Hf2ZrSe4Te2 (space group C2/m) by DFT (PBEsol) → theoretical electronic band gap 0.0 eV
Sr2ZrSnO6 (space group P4/mmm) by r2SCAN meta-GGA → theoretical electronic band gap 3.1 eV
ZnSn5O6 (space group P4mm) by HSE06@PBE → theoretical electronic band gap 1.0 eV
ordered GaTe0.25Se0.5S0.25 (space group P3m1), +3% equibiaxial strain in (0001), other strain components zero by HSE06 hybrid DFT (remark: doubtful: the step to a band edge, which was taken from another method's bands, may not hold here) → theoretical electronic band gap 0.9 eV
Ga2AlN2Sb (space group P3m1) by rev-vdW-DF2 → theoretical electronic band gap 0.0 eV
Li2MnV3O8 (space group R3m), at 2 GPa, started as R3 by AM05 → theoretical electronic band gap 0.2 eV
ordered Ba0.5Sr0.5ZrO3 (space group Amm2) by r2SCAN meta-GGA → theoretical electronic band gap 4.0 eV
GeCO4 (space group F-43m) by GW (G0W0 from PBE) → theoretical electronic band gap 6.8 eV